Calculated properties

Formula & Space group & Theory & Remark & Mean atomic volume [A^3/atom] \\
\hline
FeNi$_3$O$_4$ (iron nickel oxide) & Pm$\bar{3}$m & DFT-PBE & not the ground state & 9.6 \\